First-principles data

According to r²SCAN, tin-119 Mössbauer spectra of SnRhCa [P4/nmm] has a Sn isomer shift relative to CaSnO3 or SnO2 of 1.76 mm/s, a ΔEQ(Sn) of 0.30 mm/s, a principal EFG component Vzz at the Sn site of -3.58 ×10²¹ V/m² and an EFG asymmetry parameter η at the Sn site of 0.00.

At the r²SCAN level, the 119Sn Mössbauer spectrum of La3Al2Sn2 [Immm] shows a Sn isomer shift relative to CaSnO3 or SnO2 of 1.81 mm/s, a ΔEQ(Sn) of 0.57 mm/s, a principal EFG component Vzz at the Sn site of -6.90 ×10²¹ V/m² and an EFG asymmetry parameter η at the Sn site of 0.02.

At the r²SCAN level, tin-119 Mössbauer spectra of half-Heusler SnPtHf shows a Sn isomer shift relative to CaSnO3 or SnO2 of 1.42 mm/s and a ΔEQ(Sn) of 0.00 mm/s.

At the r²SCAN level, the 119Sn Mössbauer spectrum of Ni3Pd3Sn2 [Pmmm] shows a Sn isomer shift relative to CaSnO3 or SnO2 of 1.54 mm/s, a ΔEQ(Sn) of 0.05 mm/s, a principal EFG component Vzz at the Sn site of -0.57 ×10²¹ V/m² and an EFG asymmetry parameter η at the Sn site of 0.78.

At the r²SCAN level, tin-119 Mössbauer spectra of Sn2Pt9Cr [P4/mmm] shows a Sn isomer shift relative to CaSnO3 or SnO2 of 1.37 mm/s, a ΔEQ(Sn) of -0.06 mm/s, a principal EFG component Vzz at the Sn site of 0.77 ×10²¹ V/m² and an EFG asymmetry parameter η at the Sn site of 0.00.

According to r²SCAN, tin-119 Mössbauer spectra of SnPd2Mg3 [Cmmm] has a Sn isomer shift relative to CaSnO3 or SnO2 of 1.77 mm/s, a ΔEQ(Sn) of -0.90 mm/s, a principal EFG component Vzz at the Sn site of 10.3 ×10²¹ V/m² and an EFG asymmetry parameter η at the Sn site of 0.60.

According to r²SCAN, tin-119 Mössbauer spectra of SnMgY2C [P4/mmm] has a Sn isomer shift relative to CaSnO3 or SnO2 of 1.75 mm/s, a ΔEQ(Sn) of 0.33 mm/s, a principal EFG component Vzz at the Sn site of -4.04 ×10²¹ V/m² and an EFG asymmetry parameter η at the Sn site of 0.00.

At the r²SCAN+rVV10 level, tin-119 Mössbauer spectra of SnCrSe3 [R-3] shows a Sn isomer shift relative to CaSnO3 or SnO2 of 1.91 mm/s, a ΔEQ(Sn) of 0.86 mm/s, a principal EFG component Vzz at the Sn site of -10.4 ×10²¹ V/m² and an EFG asymmetry parameter η at the Sn site of 0.00.

According to r²SCAN+rVV10, tin-119 Mössbauer spectra of SnAtBr [Pnma] has a Sn isomer shift relative to CaSnO3 or SnO2 of 3.80 mm/s, a ΔEQ(Sn) of 0.56 mm/s, a principal EFG component Vzz at the Sn site of -6.29 ×10²¹ V/m² and an EFG asymmetry parameter η at the Sn site of 0.71.

At the r²SCAN level, the 119Sn Mössbauer spectrum of SrSnN2 [I-42d] shows a Sn isomer shift relative to CaSnO3 or SnO2 of 0.94 mm/s, a ΔEQ(Sn) of -0.70 mm/s, a principal EFG component Vzz at the Sn site of 8.43 ×10²¹ V/m² and an EFG asymmetry parameter η at the Sn site of 0.00.

According to r²SCAN, tin-119 Mössbauer spectra of SnBa3Sb2O9 [P-3m1] has a Sn isomer shift relative to CaSnO3 or SnO2 of 0.69 mm/s, a ΔEQ(Sn) of -0.09 mm/s, a principal EFG component Vzz at the Sn site of 1.07 ×10²¹ V/m² and an EFG asymmetry parameter η at the Sn site of 0.00.

At the r²SCAN level, tin-119 Mössbauer spectra of ludwigite Ni5SnO10B2 shows a Sn isomer shift relative to CaSnO3 or SnO2 of 0.33 mm/s, a ΔEQ(Sn) of -1.18 mm/s, a principal EFG component Vzz at the Sn site of 13.7 ×10²¹ V/m² and an EFG asymmetry parameter η at the Sn site of 0.49.